Simulation summary

We ran rev-vdW-DF2 on a two-dimensional crystal of tetragonal BiOCl (2 layers) and found that its cleavage energy E$_{cl}$ is 0.4 J/m^2. We ran r2SCAN meta-GGA on Al2 Cd1 Ir1 (Cmcm) and found that its density ρ is 8.577 g/cc, its mean nearest-neighbour (NN) spacing is 2.585 angstrom, its lattice parameter along the a axis is 3.777 angstrom, its lattice parameter b is 9.715 angstrom, its cell parameter along the c axis is 7.567 angstrom and its average nearest-neighbor distance around Al (CN = 12) is 2.916 angstrom.